the C40 VSi2 (0001) surface (10.6 Å thick) was studied in GGA-PBEsol, where its near-Fermi-level density of states (DOS, window half-width ≈ 0.2 eV) equals 0.655 states/eV per atom, its near-EF spin polarization equals -6.76 % and its maximum local spin moment equals 0.961 μB.